DFT results

- Cu4GeNi2O10Si (space group Cm, #8): PBEsol (remark: doubtful) energy of mixing from Cu2NiSiO5 and Cu2NiGeO5 in the C2/m structure 0.941 meV/atom